First-principles data

[HSE06 on r2SCAN geometries] a-InGaZnO4 (low density, 5.53 g/cc), Ga atom (with a share of the trapped electrons; neighbours O at 1.87, 1.90 and 1.92 Å; nearest metal In at 2.64 Å; 1.58 Å from the defect) at an O vacancy (charge 0; the missing O was bonded to 1 In and 2 Ga; nearest metals Ga at 1.6 Å, In at 1.7 Å, Ga at 2.5 Å, Zn at 3.0 Å and Ga at 3.5 Å) (remark: such values missed their lab check; a learned potential made the glass): ⁷¹Ga quadrupole coupling C_Q (eQV_zz/h) = -16.0 MHz, asymmetry parameter η of the electric field gradient tensor = 0.72
[PBEsol on r2SCAN+rVV10 geometries] 180° DW on (21-30) in wurtzite-type Ga0.685Sc0.315N, kinked IDB*, kink spacing 2½ cells, migrating by kink motion, single random configuration of 216 sites (remark: not checked against measurements): domain-wall energy = 230 mJ/m²
[LAK with a full core hole on r2SCAN geometries] amorphous phase of In-Ga-Zn-O with 1:3:6 cation stoichiometry, O atom (neighbours Ga at 1.90 Å (which has 4 O), Zn at 1.99 Å (4 O), Zn at 2.05 Å (5 O), Zn at 2.21 Å (4 O)), sample 3, generated by quenching, no defect introduced, smeared by 1 eV, energy axis anchored to the peak position measured for ZnO (remark: such values missed their lab check; a learned potential made the glass): rising-edge energy at 0.25 Mb in the O K-edge absorption spectrum = 532.10 eV, O K-edge XAS centroid (528–548 eV) = 538.61 eV, energy of the 1st of 3 peaks in the oxygen K-edge X-ray absorption spectrum = 534.4 eV, O K-edge photoabsorption peak location (no. 2 of 3) = 539.0 eV, O K-edge XAS peak energy E_peak (3rd of 3) = 545.2 eV
[PBE0-D3(BJ)/SMD//B3LYP-D4] silicon nitride wet-etch step in which aqueous HF with HCl breaks the Si-N bond of the model cluster SiF3-N(SiH3)2, reactants plus 3 explicit H2O, preformed etchant complex conc. 1 M, associative mechanism (remark: this method missed its lab check): Int3 adduct free energy vs. free reactants (25 °C) = -1.2 kJ mol⁻¹, Gibbs free energy of the fourth transition state (Si-N bond cleavage) relative to the separated reactants at 25 °C = 7.3 kJ mol⁻¹, ΔGPC relative to isolated reactants (T = 25 °C) = -31.0 kJ mol⁻¹
[HSE06] α-quartz silica (P3221, No. 154), substitutional B on the Si site adjacent to substitutional Ga on the Si site, spin-1/2 center with charge -1 and roughly C1 symmetry: spin population summed over all B atoms = -0.01 electrons, spin population summed over all Ga atoms = 0.00 electrons, spin population summed over all O atoms = 1.02 electrons, spin population summed over all Si atoms = 0.00 electrons
[ωB97M-V//ωB97X-D3(BJ)] gas-phase dissociation Ti(NMe2)4⁻ → Ti(NMe2)3 + NMe2⁻ (remark: not checked against measurements): dissociation energy at 0 K = 3.33 eV
[r2SCAN+rVV10] a-Si3N4 with 4.3 NH2/nm² and 4.3 NH/nm², Mo(CO)6 adsorbed on a full inhibitor layer of CF3COOH (bound by CF3COOH + NH2* → C2O2F3* + NH3; 3.4 per nm²), less one molecule per cell,, A = 1.16 nm² per cell (remark: one patch of a glass that a learned potential made; the slab has a lower form): nearest-neighbor distance from the molecule's O to surface Si = 3.27 angstrom, Mo height of the precursor above the pristine layer's top heavy atom = -0.2 angstrom, total Bader charge of the adsorbed molecule = 0.00 e
[a collision-limit estimate on ωB97M(2)//PBE0-D3(BJ)] gas-phase reaction Ru(CO)4(NH3) → Ru(CO)3(NH3) + CO (remark: not checked against measurements): log10 of the upper limit to the high-pressure-limit rate constant (s⁻¹) at 200 °C = 5.8, log10 of the upper limit to the high-pressure-limit rate constant (s⁻¹) at 300 °C = 7.9, log10 of the upper limit to the high-pressure-limit rate constant (s⁻¹) at 400 °C = 9.5
[harmonic transition-state theory on RPBE//rev-vdW-DF2] the reaction Al(acac)* → Al* + acac* on Ir(111), acac: acetylacetonate (remark: DFT didn't follow the whole path): base-10 logarithm of the forward reaction rate constant in s⁻¹ at 200 °C = -19.5, base-10 logarithm of the forward reaction rate constant in s⁻¹ at 300 °C = -14.2, base-10 logarithm of the forward reaction rate constant in s⁻¹ at 400 °C = -10.4, log10 of the backward rate constant in site⁻¹ s⁻¹ at 300 °C and unit coverages = 8.6
[HSE06] diamond cubic silicon, interstitial Al atom, charge +2, spin 1/2, about Td symmetry, nucleus: Si with 4 Si at 2.35 to 2.36 Å, 4.73 Å from the atom with the most spin, mean of 4 alike: ∫(ρ↑ − ρ↓) dV over the atom's Voronoi cell = 0.001 electrons, local s-channel spin population (PAW-sphere projection) = 0.001 electrons
[PBE0-D3(BJ)/SMD//B3LYP-D4] H3O⁺-assisted hydrolysis of Ge(OH)3–OGe(OH)3 (a cluster mimicking GeO2) at the Ge–O bond in water, 3 additional explicit H₂O, etchant at 1 mol L⁻¹, associative reaction path (remark: this method missed its lab check; probably too high, as the hydronium must stay beside the bond): G_rel of the reactant complex (RC) at 25 °C, with the infinitely separated reactants set to zero = 20.4 kJ mol⁻¹, G(first intermediate, adduct) − G(separated reactants) at 25 °C = 48.1 kJ mol⁻¹, second-intermediate free energy referenced to the free reactants (adduct, 25 °C) = 51.2 kJ mol⁻¹, G(TS3, H transfer) − G(isolated reactants) at 25 °C = 51.9 kJ mol⁻¹, Int3 adduct free energy vs. free reactants (25 °C) = 52.9 kJ mol⁻¹, Gibbs free energy of the fourth transition state (Ge-O bond cleavage) relative to the separated reactants at 25 °C = 51.3 kJ mol⁻¹
[HISS] amorphous Ga2O3 with one O atom replaced by N, site: O, original coordination: 3 Ga (1.85, 1.85, 1.96 Å), Fermi level: CBM, reference states: ½N2 and ½O2 (remark: a learned potential made the glass; not checked against measurements, and a related check on crystals missed; one site in one model): formation energy in charge state +1 = 7.31 eV, formation energy in charge state -1 = 3.61 eV
[harmonic transition-state theory on RPBE//rev-vdW-DF2] reaction AlH3(N(CH3)3)* → AlH3* + N(CH3)3* on Al-terminated θ-CuAl2(001) precovered with 21.9 Cu per nm², in-plane cell area 1.46 nm² (remark: the surface itself rearranges; the layer rearranges into a lower form than its reference; an adsorbed state may be short-lived; it may split as it lands; the layer has a lower arrangement that the search missed; the barrier may be far too high, as the path may not begin at the reactant's lowest pose; counts from the reactant's rearranged layer; the top may be too high, as its layer is in a higher form than the reactant's; the layer is metastable; may be too fast, as any rise to the separated fragments isn't counted): base-10 logarithm of the forward reaction rate constant in s⁻¹ at 200 °C = -3.1, base-10 logarithm of the forward reaction rate constant in s⁻¹ at 300 °C = -0.1, base-10 logarithm of the forward reaction rate constant in s⁻¹ at 400 °C = 2.0
[PBEsol on r2SCAN geometries] nickel monosilicide (NiSi) (Pnma, No. 62), Ag diffusion by exchange with a vacancy, Si-substitutional, in a pair with V_Si, axes chosen so that c > a > b, rich limits at Δμi = 0 or zero vacancy formation energy, whichever is reached first, without other compounds (remark: the same calculation in r2SCAN missed its lab check; an upper bound; diffusion in real samples may be far faster): activation energy of diffusion with equilibrium vacancies, Ni-rich = 2.27 eV, activation energy of diffusion with equilibrium vacancies, Si-rich = 3.45 eV
[DD-PBE0 on HSE06 geometries] monoclinic zirconium dioxide (P21/c, No. 14), interstitial F atom adjacent to an interstitial H atom, charge -1, spin 1/2, about C1 symmetry, nucleus: Zr with 7 O at 2.08 to 2.27 Å, 3.24 Å from the atom with the most spin (remark: hardly checked against measurements for such a metal; this charge is never the stable one; much of the isotropic part may be the PAW potential's error; the isotropic part is numerically unsure by about 3 MHz; the orbital term is left out, and may be large; the isotropic part lacks core polarization): isotropic ⁹¹Zr HFCC = 25.6 MHz
[r²SCAN] wurtzite ZnO with Mg on 16.7% of the cation sites, (0001) film at -3% biaxial strain, one quasi-random Zn40Mg8O48 cell (remark: the same calculation in r2SCAN+rVV10 missed its lab check): high-frequency dielectric constant perpendicular to the c axis = 3.90, electronic dielectric constant along [0001] = 4.09